1. Cl8Mn3Na2 (R-3m), oxygen on the chlorine site (O_{Cl}) (3-fold site), 1 out of 16: r2SCAN net μ_spin per cell 29 Bohr magnetons, maximum site-projected spin moment 4.525 Bohr magnetons
2. chalcopyrite AgAlS2, iron on the aluminum site (Fe_{Al}), with 25% iron: LDA net μ_spin per cell 4.978 Bohr magnetons, maximum site-projected spin moment 3.346 Bohr magnetons